Calculations on a Ga atom (bonded to 5 O; 2.88 Å from the defect) at interstitial H (charge -1; as H on metal; nearest metals Ga at 1.8 Å, In at 2.0 Å, Ga at 2.9 Å, In at 2.9 Å and In at 3.0 Å) in amorphous InGaZnO₄ (a-InGaZnO₄) with DFT (r2SCAN) (remark: such values missed their lab check; a learned potential made the glass; usually not the lowest form at this charge; the sign means little, as η is near 1) yield a ⁷¹Ga quadrupole coupling C_Q (eQV_zz/h) of 17.8 MHz and a quadrupolar asymmetry parameter ηQ of 0.90.